Computed values

Within r2SCAN, K2Be2Ir2O9 in P-3m1 is found to have a crystallographic density Dx of 5.54 g cm⁻³, a formation energy ΔEcp relative to the most competing phases of 146 meV/atom and an atomization energy per atom of 4.74 eV atom⁻¹.
Within HSE06+D3, Bi1 Ca1 Sb1 Zn2 in P3m1 is found to have a calculated band gap of 0.17 eV.
Within r2SCAN, Pd3 Pt1 Rh1 Zn5 in R3m is found to have a crystallographic density Dx of 11.37 g cm⁻³, a formation energy ΔEcp relative to the most competing phases of 6 meV/atom, an atomization energy per atom of 3.67 eV atom⁻¹ and a Fermi-level density of states of 0.35 per eV per atom.
B2 La1 O6 Sc1 in R-3 (no spin) was studied in r2SCAN, where its enthalpy of formation equals -3.30 eV atom⁻¹.
Within PBE, TbFeH3 in Pm-3m is found to have a G of 58 GPa and a modulus of elasticity of 151 GPa.
Cl6 K2 Li1 Rh1 in C2/m was studied in HSE06, where its calculated Eg^dir equals 3.35 eV.
Au1 Bi1 Se2 in C2/m (no spin) was studied in r2SCAN+rVV10, where its enthalpy of formation equals -0.14 eV atom⁻¹.
Ag3 Cu1 F6 in I4/m was studied in r2SCAN+rVV10, where its enthalpy of formation equals -1.44 eV atom⁻¹.
Within r2SCAN, wolframite-type nickel molybdate is found to have an enthalpy of formation of -1.84 eV atom⁻¹. In experiments on NiMoO4 (C2/m), the formation enthalpy is -251.3 kcal/mol (298 K).
Within a constant relaxation time in r2SCAN with spin-orbit coupling, AgHgAsTe3 in Cc (temperature: 300, doping: 20) is found to have a thermopower at 300 K for electron doping of 10²⁰ cm⁻³ within the constant scattering time approximation of -132 μV K⁻¹ and a p-type Seebeck coefficient S (CRTA, p = 10²⁰ cm⁻³, T = 300 K) of 125 μV K⁻¹.
Within r2SCAN, F1 Hg7 Ni1 O1 in C2/m is found to have a largest local moment of 1.56 Bohr magnetons, a μ0M of 0.00 T, an abs(P(EF)) of 0.0 % and a lowest energy among non-FM spin configurations, referenced to FM of -44 meV per magnetic atom.
Within PBE, Au1 Mn2 Ni2 Pt3 in Pmmm is found to have a largest local moment of 3.68 Bohr magnetons, a μ0M of 0.97 T, an abs(P(EF)) of 25 % and a lowest energy among non-FM spin configurations, referenced to FM of 27 meV per magnetic atom.